Simulation summary

Formula, Case, Method, Remark, Result
Rh(cyclo[CCHCHCHCH])(cod) adsorbed on Rh(100), "cod: 1,5-cyclooctadiene", r2SCAN+rVV10//rev-vdW-DF2, "the same calculation in rev-vdW-DF2 missed its lab check; an adsorbate's ring lies on the surface, and has nearly left its metal", "formation energy (against Rh(s), CH4(g) and H2(g)) 11.33 eV"
cyclo-CH2CH2CH2CH2CH2CH adsorbed on Ir(100), -, optB88-vdW//rev-vdW-DF2, the same calculation in rev-vdW-DF2 missed its lab check, formation energy (against CH4(g) and H2(g)) 3.38 eV